First-principles data

[WC] cubic NiZr6Cl15 (Im-3m): density of states within about 0.4 eV of the Fermi energy = 0.357 states/eV per atom
[mBEEF] monoclinic Ga6P5Sb(010) surface (Cm), d_slab = 5.9 Å: conduction band minimum below the vacuum level = 4.93 eV
[PET-OMAD-S (machine-learned potential)] orthorhombic Ga2AlPt3Zr3 (Amm2): compression modulus = 154 GPa
[SevenNet-l3i5 (machine-learned potential)] Sn7Ge2Si7 (P2), Sb substituting for Sn (site 4 of 5), 1 in 14: substitution energy = 0.28 eV
[PET-OMAD-S (machine-learned potential)] cubic AlAgPdHf (F-43m): Hill-averaged shear modulus G_H = 27.98 GPa, E_VRH = 78.73 GPa, C11 = 158.4 GPa, C12 = 132.5 GPa, C44 = 46.46 GPa, isotropic Poisson ratio (VRH) = 0.407
[HSE06] Lu4Te3S3O (C2): energy at which optical absorption first reaches 10 per micrometre = 2.236 eV, power reflection coefficient at 589 nm = 30.11 %, refractive index n (λ = 589 nm) = 3.381, k at 589 nm = 0.395, refractive index n (λ = 193 nm) = 2.269, k at 193 nm = 1.760
[LDA] ScPt3Al2 (P63/mmc), (10-10) surface, 3.7 Å film (remark: doubtful: it includes the strain energy of another functional's geometry): surface energy per unit area = 2.29 J m⁻²
[r2SCAN+rVV10] tetragonal SnNi2Zr2 (P4_2/mnm), neutral Ni-site vacancy, vs. pure elements, 40 atoms/cell (remark: doubtful: it includes the strain energy of another functional's geometry): formation energy = 1.42 eV